F6KRbSi (F-43m) was studied in r²SCAN, where its enthalpy of formation equals -3.41 eV/atom.
Within r²SCAN, SbSnTe2Y2 (P-4m2) is found to have an enthalpy of formation of -1.20 eV/atom.
MgPtZr (F-43m) was studied in GGA-PBEsol, where its total magnetic moment per atom equals 0.18 Bohr magnetons per atom.
Within r²SCAN+rVV10, LiCa2CuBi4 (P-4m2) is found to have a calculated electronic band gap of 0.00 eV.
Within HSE, Pb2SbTe4Tl (Cmmm) is found to have a calculated E_g^dir of 0.53 eV.
Within r²SCAN, Ba2CaMoO6 (Fm-3m) is found to have an ion-clamped dielectric constant (r²SCAN) of 4.45.
Within an independent-particle absorption spectrum (r²SCAN, shifted to HSE06's gap), double perovskite Ba2O6SbY is found to have a photon energy at which the absorption coefficient reaches 1 μm⁻¹ of 6.29 eV, an independent-particle electronic dielectric constant of 3.72, an Abbe number V_d of 46.4, a polarization-dependent absorption edge shift of 0.00 eV and a calculated optical absorption edge minus bandgap of 0.56 eV.
Within r²SCAN with independent particles and r²SCAN's gap, HNa4Sb (Cmc2_1) is found to have an independent-particle electronic dielectric constant of 6.58 and a polarization-dependent absorption edge shift of 0.12 eV.
Pd5HgAs (P4/mmm) was studied in r²SCAN, where its total magnetic moment per atom equals 0.00 Bohr magnetons per atom.
Within r²SCAN+rVV10, Br6Cd3Se8W4 (P312) is found to have a calculated Kane energy parameter of the lowest vertical band-to-band transition of 3.06 eV.
Cu2LiPt (P4/mmm) was studied in GGA-PBEsol, where its density equals 11.18 g/cm^3 and its D(E_F) equals 0.36 per eV per atom.
elpasolite Cs2F6KV was studied in PBEsol, Reuss's bound at 300 K, where its PBEsol Reuss bulk modulus K_R at 300 K equals 32 GPa.
HgNiS2 (P2_1/c) was studied in r²SCAN, where its clamped-ion dielectric permittivity ε(∞) equals 14.14.
Within GGA-PBE, YGe2 (P6/mmm) is found to have a transport spin polarization (negative if minority spins dominate) of 0.0 %.
C2LuNi (Amm2) was studied in r²SCAN, where its incompressibility equals 178 GPa.
As4Be4CaK (Cmmm) was studied in r²SCAN, where its smallest principal value of ħω_p equals 0.70 eV, its solar absorption efficiency of a flat surface equals 59 %, its plasmonic quality factor −ε_1/ε_2 at 633 nm equals 0.00, its reflectivity at 633 nm equals 11 %, its visible light transmittance of a film 10 nm thick equals 84 % and its absolute reflectance anisotropy between polarizations at 633 nm equals 26 points.